PBE+D3(BJ) run on W4S7Se (P3m1, no. 156), +2.4% strain along [1-100], no Poisson relaxation finished: mean distance to the nearest neighbour = 2.421 Å, shortest distance from Se to its first shell of neighbours = 2.524 Å, longest distance from Se to its first shell of neighbours = 2.539 Å